Calculated properties

Formula & Symmetry & Case & Theory & Remark & Result \\
\hline
InB3P4 & P3m1 & - & GFN1-xTB (tight binding) & - & elastic constant C11 217.1 GPa; elastic constant C12 73.91 GPa; elastic constant C13 5.77 GPa; elastic constant C33 38.54 GPa; elastic constant C44 -2.55 GPa \\
CuAl & Pm-3m & - & r2SCAN & doubtful: the cell is unstable against strain in DFT & elastic constant C11 126.2 GPa; elastic constant C12 137.0 GPa; elastic constant C44 62.62 GPa \\
Ag2Se & Pn-3m & - & r2SCAN & - & elastic constant C11 41.19 GPa; elastic constant C12 41.94 GPa; elastic constant C44 -1.56 GPa \\
ordered Al0.5In0.5SiO3 & P312 & - & r2SCAN+D3(BJ) & doubtful: the cell is unstable against strain in DFT & elastic constant C11 278.4 GPa; elastic constant C12 106.2 GPa; elastic constant C13 2.10 GPa; elastic constant C33 20.21 GPa; elastic constant C44 -10.31 GPa \\
PtAu4Zn4 & I4/mmm & - & PET-MAD-S 1.6 (machine-learned potential) & - & elastic constant C11 106.0 GPa; elastic constant C12 140.7 GPa; elastic constant C13 114.8 GPa; elastic constant C33 146.2 GPa; elastic constant C44 44.18 GPa \\
YAg2Sb & P63/mmc & - & PET-OMat-S (machine-learned potential) & - & elastic constant C11 85.89 GPa; elastic constant C12 106.7 GPa; elastic constant C13 39.79 GPa; elastic constant C33 108.2 GPa; elastic constant C44 26.58 GPa \\
SnBiAs2 & R3m & - & LDA & doubtful: the cell is unstable against strain in DFT & elastic constant C11 84.12 GPa; elastic constant C12 40.25 GPa; elastic constant C13 26.02 GPa; elastic constant C33 60.33 GPa; elastic constant C44 -2.53 GPa \\
LiInO2 & R-3m & - & PBEsol & doubtful: the cell is unstable against strain in DFT & elastic constant C11 177.7 GPa; elastic constant C12 67.60 GPa; elastic constant C13 55.61 GPa; elastic constant C33 257.4 GPa; elastic constant C44 -12.81 GPa \\
BaLa2CaS5 & I4/mcm & - & PET-OMat-S (machine-learned potential) & - & elastic constant C11 78.58 GPa; elastic constant C12 33.43 GPa; elastic constant C13 30.45 GPa; elastic constant C33 96.39 GPa; elastic constant C44 -18.31 GPa \\
TiAuNiGa & F-43m & - & PBEsol & doubtful: the cell is unstable against strain in DFT & elastic constant C11 157.1 GPa; elastic constant C12 172.9 GPa; elastic constant C44 55.27 GPa \\
Y3O4Br & P4/mmm & - & HSE06 & doubtful: the cell is unstable against strain in DFT & elastic constant C11 190.0 GPa; elastic constant C12 63.67 GPa; elastic constant C13 15.50 GPa; elastic constant C33 83.58 GPa; elastic constant C44 -12.13 GPa \\
Cs2LiRhF6 & Fm-3m & - & SG4 & - & elastic constant C11 38.93 GPa; elastic constant C12 39.44 GPa; elastic constant C44 29.58 GPa \\
PdNi6Ag2In3 & P3m1 & - & PET-OMat-S (machine-learned potential) & - & elastic constant C11 206.4 GPa; elastic constant C12 114.9 GPa; elastic constant C13 80.04 GPa; elastic constant C33 172.6 GPa; elastic constant C44 3.70 GPa \\
Ba2ReNiO6 & Fm-3m & using the Ba2UNiO6 cell parameters & CHGNet 0.3.0 (machine-learned potential) & - & elastic constant C11 29.62 GPa; elastic constant C12 112.2 GPa; elastic constant C44 36.29 GPa \\
AgLi2LaBi2 & P-3m1 & - & PET-OMAD-S (machine-learned potential) & - & elastic constant C11 72.50 GPa; elastic constant C12 29.06 GPa; elastic constant C13 35.75 GPa; elastic constant C33 57.50 GPa; elastic constant C44 9.77 GPa \\
PdCuSb4 & P4/mmm & - & SevenNet-l3i5 (machine-learned potential) & - & elastic constant C11 90.16 GPa; elastic constant C12 101.0 GPa; elastic constant C13 79.47 GPa; elastic constant C33 107.4 GPa; elastic constant C44 -5.82 GPa \\
Mg2CdBN3 & P63/mmc & using the Mg2ZnBN3 cell parameters & PET-OMAD-S (machine-learned potential) & - & elastic constant C11 229.8 GPa; elastic constant C12 229.3 GPa; elastic constant C13 81.78 GPa; elastic constant C33 271.2 GPa; elastic constant C44 5.12 GPa \\
MoCo & Pm-3m & - & SevenNet-0 (machine-learned potential) & not the ground state & elastic constant C11 61.73 GPa; elastic constant C12 241.1 GPa; elastic constant C44 -35.91 GPa \\
CaBSbO5 & P3121 & - & SevenNet-l3i5 (machine-learned potential) & - & elastic constant C11 82.96 GPa; elastic constant C12 79.08 GPa; elastic constant C13 39.61 GPa; elastic constant C33 213.4 GPa; elastic constant C44 -12.97 GPa \\
Ba2TlNbO6 & R-3 & - & MACE-MPA-0 (machine-learned potential) & - & elastic constant C11 93.56 GPa; elastic constant C12 186.1 GPa; elastic constant C13 75.86 GPa; elastic constant C33 174.7 GPa; elastic constant C44 8.14 GPa \\
Fe8Sn & I4/mmm & - & PET-OMat-S (machine-learned potential) & - & elastic constant C11 260.2 GPa; elastic constant C12 24.13 GPa; elastic constant C13 95.40 GPa; elastic constant C33 176.0 GPa; elastic constant C44 39.32 GPa \\
LaHf & Pm-3m & - & PBEsol & - & elastic constant C11 54.31 GPa; elastic constant C12 60.13 GPa; elastic constant C44 39.13 GPa \\
GdNiSn4Ge2 & R-3m & - & MACE-MPA-0 (machine-learned potential) & - & elastic constant C11 62.92 GPa; elastic constant C12 68.60 GPa; elastic constant C13 46.38 GPa; elastic constant C33 63.63 GPa; elastic constant C44 25.66 GPa \\
NiFe & Pm-3m & - & PBEsol & doubtful: the cell is unstable against strain in DFT & elastic constant C11 123.3 GPa; elastic constant C12 235.9 GPa; elastic constant C44 99.07 GPa \\